At the rev-vdW-DF2 with spin-orbit coupling level, antiparallel bilayer PtS2 halfway between the AbC AcB and AbC BaC stackings (sites labeled bottom to top, uppercase for anions, carriers induced equally by top and bottom gates, Fermi-Dirac occupations at 300 K, frozen geometry) (remark: not checked against measurements) shows an electronic free energy relative to AbC AcB stacking with 3×10¹³ electrons per cm² of 23.83 meV per unit cell.